DFT results

Calculations on acetylacetone (enol) adsorbed on bare TaC(100) (coverage 0.78 per nm², intact) with vdW-DF2 yield a shortest bond from adsorbate O to surface Ta of 2.07 Å.